Calculated properties

| Compound | System | Method | Remark | Quadrupole coupling eQVzz/h of ⁹¹Zr [MHz] | Net spin on the atom (in its Voronoi cell) [electrons] |
|---|---|---|---|---|---|
| baddeleyite (ZrO2) | (H_i + N_O) complex, charge +1, spin 1/2, on the O site with 3 Zr at a mean 2.09 Å, about C1 symmetry, nucleus: Zr with 6 O at 2.05 to 2.23 Å and 1 N at 2.37 Å, 2.37 Å from the atom with the most spin | PBEsol on HSE06 geometries | this charge is never the stable one | -35.6 | 0.008 |